Computed values

According to r²SCAN, Mn4FeCo10Ga5 (R-3m) has a ΔH$_{f}$ of -0.23 eV/atom.
At the r²SCAN level, the titanium copper antimonide Ti$_{2}$CuSb$_{3}$ (P$\bar{4}$m2) shows a dip position in the reflection spectrum of 620 nm and a reflectivity at the dip of 46 %.